1. monoclinic Si5 Sn1 in C2/m, Al-for-Sn substitution, 1-in-6 replacement: DFT-LDA lattice parameter a 13.12 Å, lattice constant b 3.897 Å, unit-cell parameter c 11.22 Å, average bond length at the dopant site (4 nearest neighbors) 2.422 Å, per-atom volume change ΔV/V0 -1.010 %
2. monoclinic Hf1 N8 Ti6 Zr1 in P2/m: r2SCAN meta-GGA average distance d_avg from Zr to the 6 nearest atoms 2.244 Å, average distance d_avg from Hf to the 6 nearest atoms 2.212 Å
3. triclinic Ga3 In1 Se3 Te1 in P1, neutral Se vacancy (site 6 of 6), 32-atom simulation cell, with respect to the elemental phases: PBE+D3(BJ) defect formation energy 2.13 eV
4. zinc rhodate spinel: DFT-LDA E_f -1.37 eV per atom
5. RuFe in Pm-3m: CHGNet 0.3.0 (machine-learned potential) atomic volume 12.8 Å^3/atom
6. orthorhombic Mo2 S8 V1 W1 in Pmm2, As-for-S substitution (next to 1 Mo and 2 W), 6.25% As substitution: r²SCAN+D3(BJ) lattice parameter a 3.185 Å, lattice constant b 12.03 Å, unit-cell parameter c 5.522 Å, average bond length at the dopant site (3 nearest neighbors) 2.532 Å, per-atom volume change ΔV/V0 -0.016 %
7. (0001)-oriented α-titanium surface in P63/mmc, d_slab = 6.9 Å: WC (remark: doubtful: it includes the strain energy of another functional's geometry) E_surf 2.18 J m-2 [measured: Ti (P63/mmc): mean surface energy = 1.7 J/m²]
8. tetragonal Li2 Sn5 in P4/mbm, Bi-for-Sn substitution (site 2 of 2), 5% Bi substitution: r2SCAN meta-GGA lattice parameter a 10.26 Å, unit-cell parameter c 3.147 Å, average bond length at the dopant site (10 nearest neighbors) 3.111 Å, per-atom volume change ΔV/V0 1.118 %
9. Bi2 Sb2 Se1 Te5, 2D form: PBEsol+D3(BJ) conduction band minimum below the vacuum level 4.50 eV
10. monoclinic sodium chromium oxide (NaCrO2) in C2/m, neutral antisite Na on the Cr sublattice, 32-atom simulation cell, with respect to the elemental phases: rSCAN (remark: doubtful: it includes the strain energy of another functional's geometry) defect formation energy 3.62 eV
11. ScNbInC in P-6m2, neutral In vacancy (next to 6 In and 6 Sc), 32-atom cell: DFT (PBE) electronic DOS in a window of about ±0.4 eV centered on the Fermi energy 0.401 states/eV per atom
12. monoclinic ordered Ge0.75Si0.25O2 in C2: r2SCAN meta-GGA lattice parameter a 7.048 Å, lattice constant b 7.039 Å, unit-cell parameter c 7.021 Å
13. Bi1 F1 S2 Sr1, neutral S vacancy (5-fold site) in a sheet, 20-atom simulation cell, with respect to the elemental phases: r2SCAN meta-GGA (remark: doubtful) defect formation energy 2.09 eV
14. PdNb2Se3S3, sheet: PW91 electronic DOS in a window of about ±0.4 eV centered on the Fermi energy 0.194 states/eV per atom
15. (11-20)-oriented trigonal Al1 N2 Y1 surface in P3m1, d_slab = 5.2 Å: DFT (PBEsol) average nearest-neighbor distance ⟨dNN⟩ 1.934 Å, height difference between the highest and lowest nuclei in the film 3.775 Å, minimum interatomic distance 1.817 Å
16. Ca2AgSi, (010) film, about 8 Å thick (on the ordered crystal's own axes), with Au for the outermost Ag: DFT (PBE) electronic DOS in a window of about ±0.2 eV centered on the Fermi energy 0.500 states/eV per atom
17. InGaAl2N4 in P-42m, neutral In vacancy, 32-atom cell: PBE+D3(BJ) (remark: doubtful) calculated occupied-unoccupied gap 0.567 eV
18. ScZnInO4 in R3m, (11-20) surface, 5.1 Å film: r2SCAN meta-GGA ionization potential (IP) 5.59 eV
19. orthorhombic Al2 As2 Ga1 In1 N2 in Cmm2: DFT (PBE) E_f -0.27 eV per atom
20. orthorhombic Co1 Ni3 Si8 in Cmmm: DFT (PBE) lattice parameter a 7.654 Å, lattice constant b 10.80 Å, unit-cell parameter c 3.825 Å
21. monoclinic Nb1 O8 Sc1 Ta1 Y1 in P2: SevenNet-0 (machine-learned potential) speed of sound (shear waves, polycrystal) 2.869 km s⁻¹, Debye temperature derived from elastic moduli 411.8 K
22. (111)-oriented antifluorite dilithium oxide surface, d_slab = 13.4 Å: DFT (PBEsol) calculated band-gap energy 2.99 eV [measured: bulk Li2O (Fm-3m): band gap = 8.0 eV (single crystal)]
23. Ta2F in Fmmm, C substituting for F, 1 in 12: r2SCAN meta-GGA lattice parameter a 3.377 Å, lattice constant b 4.368 Å, unit-cell parameter c 12.96 Å, average bond length at the dopant site (2 nearest neighbors) 2.061 Å, per-atom volume change ΔV/V0 -0.131 %
24. rhombohedral Bi5 Sb3 in R3m, As-for-Sb substitution, 1-in-12 replacement: HSE06 hybrid DFT calculated occupied-unoccupied gap 0.000 eV